First-principles data

1. NdTbO₂(CN₂) (space group P3m1): HSE06 (remark: 4f levels left out) theoretical E_g^dir 5.06 eV
2. CuSnSbSe3 (space group P21/m): HSE06 theoretical E_g^dir 0.84 eV, theoretical band gap including spin-orbit coupling 0.67 eV, theoretical minimum direct band gap with spin-orbit coupling 0.77 eV